DFT results

When K2RuBr6(110) (C2/m, monoclinic) (11.7 Å thin film) is calculated with r2SCAN+D3(BJ), the largest spin moment on one atom is 1.507 μB. We ran HSE06 hybrid DFT on Ba substituting for Sr in SrSnS2 (Cm) (12.5% Ba) and found that its calculated widest gap near the Fermi level is 0.981 eV and its calculated gap between filled and empty levels is 0.981 eV. When Pb3CdS4 (Imm2, orthorhombic) is calculated with r2SCAN+rVV10, the calculated widest gap near the Fermi level is 1.194 eV and the calculated gap between filled and empty levels is 1.194 eV. When neutral antisite Ag on the Pd sublattice (Ag(Pd)) in Pd2AgZn (Fm-3m, cubic) (pure-element reservoirs, 32-atom supercell) is calculated with vdW-DF2, the defect formation energy is 0.65 eV. When an Ag substitutional on Si (Ag(Si)) in nickel orthosilicate spinel (1-in-4 replacement) is calculated with DFT (PBEsol), the substitution energy is 7.10 eV. We ran optPBE-vdW on TaNb2W3(110) (P4/mmm, tetragonal) (6.8 Å thin film) (remark: doubtful: it includes the strain energy of another functional's geometry) and found that its surface energy is 2.91 J/m2. When Bi2Sb2S3Te3 (Pm) is calculated with HSE06+D3(BJ), the calculated smallest direct gap is 0.872 eV and the hole mass (harmonic mean over directions) is 0.217 m_e. We ran r2SCAN+D3(BJ)+SOC on a Ga substitutional on Ge (Ga(Ge)) in TiIrGe (P-6m2, hexagonal) (1-in-12 replacement) and found that its density of states within about 0.4 eV of the Fermi level is 0.596 states/eV per atom. When a Zn substitutional on Co (Zn(Co)) (site 1 of 4) in Sc3Co8Sn (P3m1, trigonal) (1-in-24 replacement) is calculated with MACE-MPA-0 (machine-learned potential), the substitution energy is 0.17 eV. We ran DFT (PBEsol) on KCaAs (P4/nmm, tetragonal) and found that its bulk modulus is 24 GPa. We ran vdW-DF2 on the (101) surface of scheelite-type CaMoO4 (I41/a) (9.5 Å film) and found that its electron affinity is 2.77 eV. We ran HSE06 hybrid DFT on a Mn substitutional on Ni (Mn(Ni)) (14-fold site) in ScNi5Al4 (P4/mmm, tetragonal) (1-in-20 replacement) and found that its substitution energy is 2.33 eV. When MoCo4Pt (F-43m) is calculated with PBEsol+DMFT, the largest lasting moment of a d shell in the paramagnet is 0.483 μB and the largest instantaneous moment of a d shell is 1.797 μB. When the (11-20) surface of K6AsBi (P-6m2) (11.9 Å film) is calculated with WC (remark: doubtful: it includes the strain energy of another functional's geometry), the surface energy is 0.29 J/m2. We ran r2SCAN+SOC on Bi substituting for Ge in Ti2PtNiGe2 (P-4m2) (1 in 8) and found that its calculated widest gap near the Fermi level is 0.284 eV and its calculated gap between filled and empty levels is 0.000 eV. When neutral antisite Ge on the Rh sublattice (Ge(Rh)) (site 3 of 3) in Sr2Rh5Ge4 (Fmmm, orthorhombic) (33-atom simulation cell) is calculated with OFR2, the density of states within about 0.4 eV of the Fermi level is 0.406 states/eV per atom. When MnPt6Ni5 (P2/m) is calculated with DFT (PBEsol), the calculated band gap is 0.00 eV. When RbBeCl3(010) (Cmc21, orthorhombic) (20.6 Å thin film) is calculated with HSE12s, the electron affinity is 1.37 eV. When a (110)-oriented film of NiAlP (with a thickness of about 12 Å, orientation given in the ordered crystal's own axes) is calculated with r2SCAN meta-GGA, the work function is 4.41 eV. We ran DFT (PBEsol) on Ta4CrMo5C4N6 (Cm, monoclinic) (pair arrangement: intermediate) (remark: doubtful: the cells may differ in a second way, such as a distortion that only some of them made, so their differences needn't come from the stated change) and found that its interaction energy of the pair (negative for attraction) is -0.228 eV. We ran HSEsol on an atomically thin sheet of TaWS2Se2 (remark: doubtful) and found that its work function is 6.00 eV. When TiNbGe2Si2(100) (C2, monoclinic) (8.5 Å thin film) is calculated with r2SCAN meta-GGA, the surface energy is 1.73 J/m2. When CoNiAs (P-62m, hexagonal) is calculated with DFT (PBEsol), the volume is 11.7 Å³/atom. We ran MACE-MPA-0 (machine-learned potential) on FeCo3 (Pm-3m, cubic) and found that its volume is 11.3 Å³/atom. We ran HISS on Sr3RhIn3Sn2(10-10) (P-62m, hexagonal) (20.0 Å thin film) and found that its work function is 3.16 eV. When the (100) surface of Ru2CoNiAl4 (I4/mmm) (10.4 Å film) is calculated with TM (remark: doubtful: it includes the strain energy of another functional's geometry), the surface energy is 2.57 J/m2. We ran DFT (PBEsol) on InAl2P2As (P63mc, hexagonal) and found that its mean electron mass is 0.32 m_e. We ran r2SCAN+SOC on a neutral missing As atom (V(As)) (site 1 of 2) in Ga5NAs4 (Imm2, orthorhombic) (pure-element reservoirs, 30-atom supercell) (remark: doubtful: it includes the strain energy of another functional's geometry) and found that its defect formation energy is 2.98 eV. When a neutral missing K atom (V(K)) (site 3 of 3) in K3NaZn2Sn2 (Pm, monoclinic) (pure-element reservoirs, 32-atom supercell) is calculated with SevenNet-0 (machine-learned potential), the defect formation energy is 0.74 eV. When an As substitutional on N (As(N)) (site 2 of 4) in NbW4CN4 (P3m1, trigonal) (1-in-16 replacement) is calculated with HSEsol, the density of states within about 0.4 eV of the Fermi level is 0.216 states/eV per atom. We ran TM on a sheet of PtSe4 (P21/c) (1 layer) (remark: doubtful: it includes the strain energy of another functional's geometry) and found that its energy of formation is -0.11 eV/atom. We ran DFT (PBEsol) on a neutral Zn-on-Al antisite (site 2 of 2) in ZnAl4GeN6 (Cm) (36-atom cell) (remark: doubtful: the moment doesn't fit the electron count, so bands are partly filled on this k-mesh) and found that its net spin moment of the cell is 0.778 μB and its largest spin moment on one atom is 0.131 μB.